rev-vdW-DF2 predicts that dissociation of adsorbed Ru(cyclo[CCHCHCHCH])(C2H5)(CO)2 into Ru(C2H5)(CO)2* and cyclo[CCHCHCHCH]* on Ru(10-15) has a Ru-C distance in the transition state (breaking bond) of 2.62 Å, a magnitude of the transition state's imaginary frequency (rigid slab) of 78 cm-1, a net Bader charge on the adsorbate in the transition state of -1.00 e and a zero-point correction to the forward barrier of 0.10 eV.